DFT results

zinc-blende GaAs in F-43m, N on As's site next to Sn on Ga's site, charge 0, spin 1/2, about C3v symmetry; DD-PBE0 on HSE06 geometries (remark: a mean over unlike nuclei or directions); total arsenic spin population 0.41 electrons; total gallium spin population 0.22 electrons; total nitrogen spin population 0.18 electrons; total tin spin population 0.18 electrons